{"formula": "Mo3S12Sr2W", "sg": "C2", "xc": "HSE06", "remark": "doubtful: it includes the strain energy of another functional's geometry", "energy of mixing from SrW2S6 and SrMo2S6 in the C2/m structure [meV/atom]": -1.195}